Calculated properties

When MoO2Br2 adsorbed on a-Si3N4 slab terminated by NH2 (4.3 nm⁻²) and NH (4.3 nm⁻²) (1.16 nm² cell) is calculated with transition-state theory on HSE06-D3(BJ)//r2SCAN+rVV10 (remark: not checked against measurements; one patch of a glass that a learned potential made; the slab has a lower form), the Arrhenius activation energy for molecular desorption (250 °C) is 1.67 eV, the log10 of the rate coefficient for molecular desorption in s⁻¹ at 150 °C is -1.9, the log10 of the rate coefficient for molecular desorption in s⁻¹ at 250 °C is 2.0, the log10 of the rate coefficient for molecular desorption in s⁻¹ at 350 °C is 4.5 and the log10 of the rate coefficient for molecular desorption in s⁻¹ at 450 °C is 6.4.

When (dimethylamino)dimethyl(3,3,3-trifluoropropyl)silane adsorbed on clean Ru(0001) (1.01 nm² cell) is calculated with transition-state theory on r2SCAN+rVV10, the Arrhenius activation energy for molecular desorption (250 °C) is 1.62 eV, the log10 of the frequency factor for molecular desorption in s⁻¹ at 250 °C is 19.9, the log10 of the rate coefficient for molecular desorption in s⁻¹ at 150 °C is 0.7, the log10 of the rate coefficient for molecular desorption in s⁻¹ at 250 °C is 4.4, the log10 of the rate coefficient for molecular desorption in s⁻¹ at 350 °C is 6.8 and the log10 of the rate coefficient for molecular desorption in s⁻¹ at 450 °C is 8.6.

We ran transition-state theory on ωB97M-V//r2SCAN+rVV10 on methoxo(methyl)bis(methylcyclopentadienyl)hafnium adsorbed on a full inhibitor layer of acetylacetone (enol) (bound by Hacac + OH* → C5H7O2* + H2O; 3.3 per nm²), less one molecule per cell, on OH-terminated amorphous HfO2 (6.7 OH nm⁻²) (1.19 nm² cell) (remark: not checked against measurements; one patch of a glass that a learned potential made; with estimated vibrations) and found that its Arrhenius activation energy for molecular desorption (250 °C) is 0.87 eV, its log10 of the rate coefficient for molecular desorption in s⁻¹ at 150 °C is 8.4, its log10 of the rate coefficient for molecular desorption in s⁻¹ at 250 °C is 10.4 and its log10 of the rate coefficient for molecular desorption in s⁻¹ at 350 °C is 11.7.

We ran transition-state theory on rev-vdW-DF2//r2SCAN+rVV10 on MoCl5 adsorbed on a full inhibitor layer of iodoethane (bound by EtI + H* → C2H5* + HI; 4.5 per nm²) on OH-terminated amorphous Al2O3 (7.2 OH nm⁻²) (1.11 nm² cell) (remark: not checked against measurements; one patch of a glass that a learned potential made; the slab has a lower form; with estimated vibrations) and found that its Arrhenius activation energy for molecular desorption (400 °C) is 1.00 eV, its log10 of the rate coefficient for molecular desorption in s⁻¹ at 250 °C is 9.8 and its log10 of the rate coefficient for molecular desorption in s⁻¹ at 400 °C is 12.0.

We ran transition-state theory on HSE06-D3(BJ)//r2SCAN+rVV10 on bis(dimethylamino)dimethylsilane adsorbed on methylated amorphous SiO2 (a model of SiOCH), with 2.8 Si-CH3 and 1.4 OH per nm² (1.45 nm² cell) (remark: not checked against measurements; one patch of a glass that a learned potential made; the slab may have a lower form) and found that its Arrhenius activation energy for molecular desorption (250 °C) is 0.86 eV, its log10 of the rate coefficient for molecular desorption in s⁻¹ at 150 °C is 8.0, its log10 of the rate coefficient for molecular desorption in s⁻¹ at 250 °C is 10.0, its log10 of the rate coefficient for molecular desorption in s⁻¹ at 350 °C is 11.3 and its log10 of the rate coefficient for molecular desorption in s⁻¹ at 450 °C is 12.2.

When dichlorobis(cyclopentadienyl)hafnium adsorbed on clean Cu(111) (0.88 nm² cell) is calculated with transition-state theory on rev-vdW-DF2//r2SCAN+rVV10 (remark: this method missed its lab check on desorption), the Arrhenius activation energy for molecular desorption (250 °C) is 0.66 eV, the log10 of the rate coefficient for molecular desorption in s⁻¹ at 150 °C is 9.3, the log10 of the rate coefficient for molecular desorption in s⁻¹ at 250 °C is 10.9, the log10 of the rate coefficient for molecular desorption in s⁻¹ at 350 °C is 11.9 and the log10 of the rate coefficient for molecular desorption in s⁻¹ at 450 °C is 12.6.

We ran transition-state theory on optB88-vdW//r2SCAN+rVV10 on (cyclopentadienyl)tris(dimethylamido)zirconium adsorbed on clean W(110) (1.13 nm² cell) (remark: not checked against measurements; crowded by its periodic images; the adsorbed molecule has a nearly broken bond) and found that its Arrhenius activation energy for molecular desorption (250 °C) is 3.47 eV, its log10 of the rate coefficient for molecular desorption in s⁻¹ at 150 °C is -19.4, its log10 of the rate coefficient for molecular desorption in s⁻¹ at 250 °C is -11.5, its log10 of the rate coefficient for molecular desorption in s⁻¹ at 350 °C is -6.2 and its log10 of the rate coefficient for molecular desorption in s⁻¹ at 450 °C is -2.3.

We ran transition-state theory on rev-vdW-DF2//r2SCAN+rVV10 on RuO4 adsorbed on hydroxylated ZrO2(-111) in the monoclinic phase, with 4.5 bridging OH/nm² (1.33 nm² cell) (remark: not checked against measurements; includes a rearrangement of the surface) and found that its Arrhenius activation energy for molecular desorption (250 °C) is 0.99 eV, its log10 of the rate coefficient for molecular desorption in s⁻¹ at 150 °C is 5.5, its log10 of the rate coefficient for molecular desorption in s⁻¹ at 250 °C is 7.8, its log10 of the rate coefficient for molecular desorption in s⁻¹ at 350 °C is 9.3 and its log10 of the rate coefficient for molecular desorption in s⁻¹ at 450 °C is 10.4.

When RuO4 adsorbed on a full inhibitor layer of 1,2,4-triazole (bound by triazole → C2H2N3* + ½ H2; 5.6 per nm²) on bare TiN(100) surface (1.78 nm² cell) is calculated with transition-state theory on optB88-vdW//r2SCAN+rVV10 (remark: not checked against measurements; with estimated vibrations), the Arrhenius activation energy for molecular desorption (250 °C) is 0.42 eV, the log10 of the rate coefficient for molecular desorption in s⁻¹ at 150 °C is 10.3, the log10 of the rate coefficient for molecular desorption in s⁻¹ at 250 °C is 11.3 and the log10 of the rate coefficient for molecular desorption in s⁻¹ at 350 °C is 12.0.

When MoO2Cl2 adsorbed on a full inhibitor layer of bis(dimethylamino)dimethylsilane (bound by SiMe2(NMe2)2 + 2 H* → SiC4H13N* + C2H7N; 2.0 per nm²) on amorphous WO3 slab with a surface OH density of 4.1 per nm², modeling the native oxide on tungsten (1.46 nm² cell) is calculated with transition-state theory on HSE06-D3(BJ)//r2SCAN+rVV10 (remark: not checked against measurements; one patch of a glass that a learned potential made; other bonds change too; with estimated vibrations), the Arrhenius activation energy for molecular desorption (400 °C) is 0.87 eV, the log10 of the rate coefficient for molecular desorption in s⁻¹ at 250 °C is 9.3, the log10 of the rate coefficient for molecular desorption in s⁻¹ at 400 °C is 11.2 and the log10 of the rate coefficient for molecular desorption in s⁻¹ at 550 °C is 12.4.

When tricarbonyl(2,3-dimethylbutadiene)ruthenium adsorbed on amorphous Ta2O5 with 4.7 OH per nm² (1.27 nm² cell) is calculated with transition-state theory on HSE06-D3(BJ)//r2SCAN+rVV10 (remark: not checked against measurements; one patch of a glass that a learned potential made; the slab has a lower form), the Arrhenius activation energy for molecular desorption (250 °C) is 1.23 eV, the log10 of the rate coefficient for molecular desorption in s⁻¹ at 150 °C is 3.6, the log10 of the rate coefficient for molecular desorption in s⁻¹ at 250 °C is 6.4, the log10 of the rate coefficient for molecular desorption in s⁻¹ at 350 °C is 8.3 and the log10 of the rate coefficient for molecular desorption in s⁻¹ at 450 °C is 9.6.

We ran transition-state theory on rev-vdW-DF2//r2SCAN+rVV10 on HfCl4 adsorbed on a full inhibitor layer of ethanol (bound by EtOH + OH* → C2H5O* + H2O; 4.1 per nm²) on OH-terminated amorphous TiO2 (4.1 OH nm⁻²) (1.46 nm² cell) (remark: not checked against measurements; one patch of a glass that a learned potential made; with estimated vibrations) and found that its Arrhenius activation energy for molecular desorption (250 °C) is 1.45 eV, its log10 of the rate coefficient for molecular desorption in s⁻¹ at 150 °C is 1.2, its log10 of the rate coefficient for molecular desorption in s⁻¹ at 250 °C is 4.6 and its log10 of the rate coefficient for molecular desorption in s⁻¹ at 350 °C is 6.8.

When MoCl5 adsorbed on a full inhibitor layer of butylphosphonic acid (bound by BuPO3H2 + OH* → PC4H10O3* + H2O; 5.6 per nm²) on native copper oxide modeled as Cu2O(100) with 5.6 bridging OH nm⁻² (1.43 nm² cell) is calculated with transition-state theory on r2SCAN+rVV10 (remark: not checked against measurements; the adsorbed precursor is ionized, so this holds only at about one per cell; with estimated vibrations), the Arrhenius activation energy for molecular desorption (400 °C) is 0.71 eV, the log10 of the frequency factor for molecular desorption in s⁻¹ at 400 °C is 16.5, the log10 of the rate coefficient for molecular desorption in s⁻¹ at 250 °C is 9.7, the log10 of the rate coefficient for molecular desorption in s⁻¹ at 400 °C is 11.2 and the log10 of the rate coefficient for molecular desorption in s⁻¹ at 550 °C is 12.2.

When tricarbonyl(cycloheptatriene)molybdenum adsorbed on a full inhibitor layer of acetylacetone (enol) (bound by Hacac → C5H7O2* + ½ H2; 3.3 per nm²) on bare Mo(110) (1.54 nm² cell) is calculated with transition-state theory on r2SCAN+rVV10 (remark: not checked against measurements; with estimated vibrations), the Arrhenius activation energy for molecular desorption (250 °C) is 0.57 eV, the log10 of the frequency factor for molecular desorption in s⁻¹ at 250 °C is 17.9, the log10 of the rate coefficient for molecular desorption in s⁻¹ at 150 °C is 11.1 and the log10 of the rate coefficient for molecular desorption in s⁻¹ at 250 °C is 12.4.